- isolated slab with 8 metal-atom layers built from bulk ferroelectric Pca21 HfO<sub>2</sub> in the (101) orientation, polar axis [001], (1×2) surface cell of 73 Å² with 3 × (OH⁻ adsorbed on the P+ surface, H⁺ on the P− surface): LDA on r2SCAN+rVV10 geometries (remark: not checked against measurements; includes the effect of the field from its faces' net charge; the bare film is only metastable) energy change from the bare film (per pair of charges put on the faces, taking up H2O, negative if favorable) -2.920 eV
- a free-standing (101) film of 8 cation layers cut from polar orthorhombic (Pca21) ZrO2, polar axis c, with 1 × (O replaced by N on the positive face and O replaced by F on the negative face) per 37 Å² cell: PBEsol on r2SCAN+rVV10 geometries (remark: not checked against measurements; the bare film is only metastable) energy change from the bare film (per pair of charges put on the faces, taking up HF and NH3 and giving off H2O, negative if favorable) -0.531 eV
- unsupported 5-cation-layer Hf<sub>0.5</sub>Zr<sub>0.5</sub>O<sub>2</sub> (101) slab cleaved from the tetragonal P42/nmc phase, indices defined for lattice constants 3.6, 3.6, 5.2 Å, hafnium and zirconium occupying alternate planes, double-sided adsorption with 1 HCl per side in a 45 Å² cell: one-shot HSE06 on r2SCAN+rVV10 orbitals and geometries (remark: not checked against measurements; the bare film is only metastable) energy change from the bare film (per HCl taken up, negative if favorable) -1.936 eV